TiCuSi in Pnma, (210) surface / r2SCAN / E_surf 1.78 J/m2
cubic ZnAu in P213, #198, (111) surface plane / r2SCAN / E_surf 1.05 J/m2
Rb2KI2 in P4/nmm, (111) surface / r2SCAN+rVV10 / E_surf 0.16 J/m2
V2NiCuSi2 in Pmn21, (101) surface / r2SCAN / E_surf 2.35 J/m2
tetragonal Co5SiB2 in I4/mcm, #140, (114) surface plane / r2SCAN / E_surf 2.44 J/m2
Cu2Ge3O8 in C2/m, (31-1) surface / r2SCAN / E_surf 0.79 J/m2
hexagonal In3ScN4 in P63mc, #186, (11-20) surface plane / r2SCAN / E_surf 1.58 J/m2
orthorhombic Co4CrTi3Si4 in Pmc21, #26, (101) surface plane / r2SCAN / E_surf 2.32 J/m2
Ti5VNi4 in P4/m, (120) surface / r2SCAN / E_surf 2.17 J/m2
orthorhombic BiAgTlF6 in Cmmm, #65, (021) surface plane / r2SCAN / E_surf 0.21 J/m2
Ni3Ti-type Pt3Hf, (10-11) surface plane / r2SCAN / E_surf 2.31 J/m2
alumotantite (TaAlO4), (001) surface plane / r2SCAN / E_surf 1.34 J/m2